## nickel monoaluminide (space group Pm-3m, no. 221), substitutional osmium on the aluminum site (Os_Al)
PBEsol on r²SCAN geometries results
remark: not checked against measurements
solution energy (against bulk Os and bulk Al): 2.59 eV

## HfN (space group Fm-3m), Os on Hf's site
optB86b-vdW on r²SCAN geometries results
remark: not checked against measurements
solution energy (against bulk Os and bulk Hf): 5.76 eV

## Hf (space group P63/mmc), interstitial Be
PBEsol on r²SCAN geometries results
remark: not checked against measurements
solution energy (against bulk Be): 1.82 eV

## additional magnesium atom in the amorphous Na2Si2O5 matrix, charge +2, Fermi level at mid-gap, mean over cells' lowest sites
r2SCAN results
remark: not checked against measurements; a learned potential made the glass
solution energy (against bulk Mg): -2.84 eV
solution energy (against a free Mg atom): -4.55 eV